[HSE06 on r²SCAN geometries] amorphous gallium-zinc oxide (2:1 Ga:Zn), O atom (bonded to 2 Ga and 1 Zn at 1.84 to 2.14 Å), quenched structure 5, no defects (remark: such values missed their lab check; a learned potential made the glass): ¹⁷O quadrupole coupling constant (C_Q) = 4.61 MHz
[LAK on r²SCAN geometries] amorphous indium-zinc oxide (5:1 In:Zn), O atom (bonded to 2 In and 2 Zn; 3.72 Å from the defect) at interstitial H (charge -1; as a hydroxyl; nearest metals In at 2.4 Å, In at 2.7 Å, In at 2.8 Å, In at 2.8 Å and Zn at 3.2 Å) (remark: such values missed their lab check; a learned potential made the glass; it may ionize in a larger cell; metals trap two of the electrons, and in HSE06 such forms are almost never as stable as charge +1; includes a lasting rearrangement of the glass): ¹⁷O quadrupole coupling constant (C_Q) = 2.17 MHz
[r2SCAN] amorphous InGaZnO_x (In/Ga/Zn molar ratio 2/3/1), O atom (bonded to 2 In and 2 Ga; 2.97 Å from the defect) at interstitial H (charge +1; as a hydroxyl; nearest metals Ga at 2.4 Å, Ga at 2.5 Å, Ga at 3.2 Å, Ga at 3.2 Å and In at 3.5 Å) (remark: such values missed their lab check; a learned potential made the glass; includes a lasting rearrangement of the glass): ¹⁷O quadrupole coupling constant (C_Q) = -3.43 MHz, EFG asymmetry parameter η = 0.80
[LAK on r²SCAN geometries] amorphous InGaZnO_x (In/Ga/Zn molar ratio 4/1/1), O atom (bonded to 1 In, 1 Ga and 1 Zn; 3.32 Å from the defect) at an O vacancy holding one H (charge +1; as H on metal; the missing O was bonded to 2 In and 1 Ga; nearest metals Ga at 1.7 Å, In at 2.4 Å, In at 2.6 Å, In at 3.3 Å and In at 3.6 Å) (remark: such values missed their lab check; a learned potential made the glass): ¹⁷O quadrupole coupling constant (C_Q) = 4.40 MHz
[LAK on r²SCAN geometries] amorphous InGaZnO_x (In/Ga/Zn molar ratio 1/4/1), O atom (bonded to 1 In, 2 Ga and 1 Zn; 3.32 Å from the defect) at an O vacancy holding one H (charge -1; as H on metal; the missing O was bonded to 1 In and 2 Ga; nearest metals In at 1.7 Å, Ga at 1.9 Å, Ga at 1.9 Å, Ga at 3.2 Å and Ga at 3.6 Å) (remark: such values missed their lab check; a learned potential made the glass; metals trap two of the electrons, and in HSE06 such forms are almost never as stable as charge +1): ¹⁷O quadrupole coupling constant (C_Q) = -3.18 MHz
[HSE06 on r²SCAN geometries] amorphous InGaZnO_x (In/Ga/Zn molar ratio 3/1/1), O atom (bonded to 1 Ga and 2 Zn at 1.81 to 1.94 Å), quenched structure 5, no defects (remark: such values missed their lab check; a learned potential made the glass): ¹⁷O quadrupole coupling constant (C_Q) = 4.98 MHz
[HSE06 on r²SCAN geometries] amorphous In-Ga oxide (In:Ga = 1:2), O atom (bonded to 2 In and 1 Ga; 2.34 Å from the defect) at an O vacancy holding one H (charge -1; as H on metal; the missing O was bonded to 1 In and 2 Ga; nearest metals Ga at 1.5 Å, In at 1.6 Å, Ga at 2.3 Å, Ga at 3.3 Å and In at 3.4 Å) (remark: such values missed their lab check; a learned potential made the glass; metals trap two of the electrons, and in HSE06 such forms are almost never as stable as charge +1): ¹⁷O quadrupole coupling constant (C_Q) = 5.43 MHz
[HSE06 on r²SCAN geometries] amorphous InGaZnO_x (In/Ga/Zn molar ratio 2/1/3), O atom (bonded to 3 In and 2 Zn; to 3 In and 1 Zn without the defect; 2.75 Å from the defect) at an O vacancy (charge 0; the missing O was bonded to 2 In and 2 Zn; nearest metals Zn at 1.4 Å, In at 1.8 Å, Zn at 1.9 Å, In at 2.5 Å and In at 3.5 Å) (remark: such values missed their lab check; a learned potential made the glass): ¹⁷O quadrupole coupling constant (C_Q) = 2.22 MHz
[HSE06 on r²SCAN geometries] a-InGaZnO4, O atom (bonded to 2 In, 1 Ga and 1 Zn; 2.94 Å from the defect) at an O vacancy with one H 2.3 Å away (charge -1; as H on metal; the missing O was bonded to 3 In and 1 Ga; the metals nearest to the vacant site are In at 1.9 Å, In at 1.9 Å, Ga at 2.1 Å, In at 2.6 Å and Ga at 3.6 Å) (remark: such values missed their lab check; a learned potential made the glass; it may ionize in a larger cell; metals trap two of the electrons, and in HSE06 such forms are almost never as stable as charge +1): ¹⁷O quadrupole coupling constant (C_Q) = 3.78 MHz
[r2SCAN] amorphous In-Ga oxide (In:Ga = 1:5), O atom (bonded to 3 Ga at 1.85 to 2.00 Å), defect-free, quenched sample 6 (remark: such values missed their lab check; a learned potential made the glass): ¹⁷O quadrupole coupling constant (C_Q) = 5.53 MHz, EFG asymmetry parameter η = 0.48
[r2SCAN] amorphous gallium-zinc oxide (1:5 Ga:Zn), O atom (neighbours Ga at 1.84 Å (which has 4 O), Zn at 1.90 Å (3 O), Zn at 1.95 Å (4 O); 2.86 Å from the defect) at an O vacancy (charge 0; the missing O was bonded to 4 Zn; nearest metals Zn at 1.6 Å, Zn at 1.7 Å, Zn at 1.7 Å, Zn at 2.0 Å and Zn at 3.1 Å) (remark: such values missed their lab check; a learned potential made the glass): ¹⁷O quadrupole coupling constant (C_Q) = 3.47 MHz, EFG asymmetry parameter η = 0.79
[r2SCAN] amorphous In-Ga-Zn oxide (In:Ga:Zn = 1:2:1), O atom (bonded to 1 In and 2 Ga at 1.82 to 2.04 Å), defect-free, quenched sample 8 (remark: such values missed their lab check; a learned potential made the glass; the sign means little, as η is near 1): ¹⁷O quadrupole coupling constant (C_Q) = -3.61 MHz, EFG asymmetry parameter η = 0.98
[HSE06 on r²SCAN geometries] amorphous indium-zinc oxide (1:3 In:Zn), O atom (bonded to 1 In and 3 Zn; 3.10 Å from the defect) at an O vacancy (charge 0; the missing O was bonded to 1 In and 3 Zn; nearest metals In at 1.7 Å, Zn at 1.8 Å, Zn at 2.1 Å, Zn at 2.5 Å and In at 3.3 Å) (remark: such values missed their lab check; a learned potential made the glass; it may ionize in a larger cell): ¹⁷O quadrupole coupling constant (C_Q) = -1.85 MHz
[r2SCAN] amorphous In2O3, O atom (bonded to 3 In; 3.06 Å from the defect) at an O vacancy holding one H (charge +1; as H on metal; the missing O was bonded to 4 In; nearest metals In at 2.3 Å, In at 2.4 Å, In at 2.5 Å, In at 2.6 Å and In at 3.5 Å) (remark: such values missed their lab check; a learned potential made the glass): ¹⁷O quadrupole coupling constant (C_Q) = 4.81 MHz, EFG asymmetry parameter η = 0.51
[r2SCAN] amorphous gallium-zinc oxide (5:1 Ga:Zn), O atom (bonded to 2 Ga and 1 Zn at 1.83 to 2.06 Å), quenched structure 6, no defects (remark: such values missed their lab check; a learned potential made the glass): ¹⁷O quadrupole coupling constant (C_Q) = -3.81 MHz, EFG asymmetry parameter η = 0.17
[HSE06 on r²SCAN geometries] amorphous gallium-zinc oxide (1:2 Ga:Zn), O atom (bonded to 1 Ga and 2 Zn; 3.88 Å from the defect) at an O vacancy holding one H (charge +1; as H on metal; the missing O was bonded to 1 Ga and 3 Zn; nearest metals Ga at 1.8 Å, Zn at 2.3 Å, Zn at 2.4 Å, Zn at 2.5 Å and Zn at 3.6 Å) (remark: such values missed their lab check; a learned potential made the glass): ¹⁷O quadrupole coupling constant (C_Q) = 5.52 MHz
[r2SCAN] amorphous indium-gallium oxide (2:1 In:Ga), O atom (bonded to 3 In and 1 Ga; 2.90 Å from the defect) at an O vacancy holding one H (charge -1; as H on metal; the missing O was bonded to 2 In and 2 Ga; nearest metals In at 1.9 Å, Ga at 2.1 Å, In at 2.2 Å, Ga at 2.3 Å and Ga at 3.4 Å) (remark: such values missed their lab check; a learned potential made the glass; it may ionize in a larger cell; metals trap two of the electrons, and in HSE06 such forms are almost never as stable as charge +1; includes a lasting rearrangement of the glass): ¹⁷O quadrupole coupling constant (C_Q) = -2.90 MHz, EFG asymmetry parameter η = 0.45
[LAK on r²SCAN geometries] amorphous indium-zinc oxide (2:1 In:Zn), O atom (bonded to 2 In and 2 Zn; 3.57 Å from the defect) at interstitial H (charge -1; as a hydroxyl; nearest metals In at 2.6 Å, In at 2.8 Å, In at 2.8 Å, In at 2.8 Å and In at 3.2 Å) (remark: such values missed their lab check; a learned potential made the glass; it may ionize in a larger cell; metals trap two of the electrons, and in HSE06 such forms are almost never as stable as charge +1; includes a lasting rearrangement of the glass): ¹⁷O quadrupole coupling constant (C_Q) = -2.51 MHz
[HSE06 on r²SCAN geometries] amorphous InGaZnO_x (In/Ga/Zn molar ratio 3/2/1), O atom (bonded to 3 In and 1 Zn; 2.72 Å from the defect) at an O vacancy with one H 3.5 Å away (charge -1; as H on metal; the missing O was bonded to 1 Ga and 3 Zn; the metals nearest to the vacant site are Zn at 1.5 Å, Ga at 1.7 Å, Zn at 2.0 Å, In at 3.3 Å and Ga at 3.5 Å) (remark: such values missed their lab check; a learned potential made the glass; metals trap two of the electrons, and in HSE06 such forms are almost never as stable as charge +1): ¹⁷O quadrupole coupling constant (C_Q) = -2.95 MHz
[r2SCAN] amorphous InGaZnO_x (In/Ga/Zn molar ratio 10/1/1), O atom (bonded to 3 In; 2.92 Å from the defect) at interstitial H (charge -1; as a hydroxyl; nearest metals Ga at 2.5 Å, In at 2.7 Å, In at 2.9 Å, In at 2.9 Å and In at 2.9 Å) (remark: such values missed their lab check; a learned potential made the glass; metals trap two of the electrons, and in HSE06 such forms are almost never as stable as charge +1): ¹⁷O quadrupole coupling constant (C_Q) = 3.80 MHz, EFG asymmetry parameter η = 0.17
[HSE06 on r²SCAN geometries] amorphous indium-gallium oxide (3:1 In:Ga), O atom (bonded to 3 In and 1 Ga at 1.88 to 2.33 Å), quenched structure 7, no defects (remark: such values missed their lab check; a learned potential made the glass): ¹⁷O quadrupole coupling constant (C_Q) = 2.80 MHz
[LAK on r²SCAN geometries] amorphous indium-zinc oxide (1:1 In:Zn), O atom (bonded to 2 In and 2 Zn; 3.69 Å from the defect) at an O vacancy with one H 3.6 Å away (charge -1; as H on metal; the missing O was bonded to 1 In and 3 Zn; the metals nearest to the vacant site are In at 2.0 Å, Zn at 2.1 Å, In at 2.4 Å, In at 2.6 Å and Zn at 3.1 Å) (remark: such values missed their lab check; a learned potential made the glass; it may ionize in a larger cell; metals trap two of the electrons, and in HSE06 such forms are almost never as stable as charge +1): ¹⁷O quadrupole coupling constant (C_Q) = 1.46 MHz
[r2SCAN] amorphous In-Zn oxide (In:Zn = 1:2), O atom (bonded to 1 In and 3 Zn; 2.99 Å from the defect) at interstitial H (charge -1; as H on metal; nearest metals Zn at 1.7 Å, In at 2.0 Å, Zn at 2.7 Å, In at 2.8 Å and Zn at 2.9 Å) (remark: such values missed their lab check; a learned potential made the glass; usually not the lowest form at this charge; includes a lasting rearrangement of the glass): ¹⁷O quadrupole coupling constant (C_Q) = -2.45 MHz, EFG asymmetry parameter η = 0.79
[HSE06 on r²SCAN geometries] amorphous Ga-Zn oxide (Ga:Zn = 1:1), O atom (bonded to 2 Ga and 1 Zn; 3.35 Å from the defect) at interstitial H (charge -1; as H on metal; nearest metals Zn at 1.7 Å, Zn at 1.7 Å, Zn at 2.8 Å, Zn at 3.1 Å and Ga at 3.2 Å) (remark: such values missed their lab check; a learned potential made the glass; usually not the lowest form at this charge): ¹⁷O quadrupole coupling constant (C_Q) = 5.29 MHz
[r2SCAN] amorphous InGaZnO_x (In/Ga/Zn molar ratio 5/1/6), O atom (bonded to 2 In and 2 Zn at 1.92 to 2.52 Å), quenched structure 7, no defects (remark: such values missed their lab check; a learned potential made the glass): ¹⁷O quadrupole coupling constant (C_Q) = 3.58 MHz, EFG asymmetry parameter η = 0.32
[LAK on r²SCAN geometries] amorphous indium-zinc oxide (1:5 In:Zn), O atom (bonded to 4 Zn; 2.71 Å from the defect) at interstitial H (charge +1; as a hydroxyl; nearest metals Zn at 2.2 Å, Zn at 2.3 Å, Zn at 2.5 Å, Zn at 2.8 Å and Zn at 2.9 Å) (remark: such values missed their lab check; a learned potential made the glass): ¹⁷O quadrupole coupling constant (C_Q) = -1.91 MHz
[r2SCAN] amorphous In-Ga-Zn oxide (In:Ga:Zn = 1:3:6), O atom (bonded to 2 Ga and 1 Zn; 3.32 Å from the defect) at an O vacancy (charge +2; the missing O was bonded to 2 Ga and 2 Zn; nearest metals Zn at 2.1 Å, Ga at 2.5 Å, Zn at 2.5 Å, Ga at 3.3 Å and Ga at 3.3 Å) (remark: such values missed their lab check; a learned potential made the glass; includes a lasting rearrangement of the glass): ¹⁷O quadrupole coupling constant (C_Q) = 4.63 MHz, EFG asymmetry parameter η = 0.67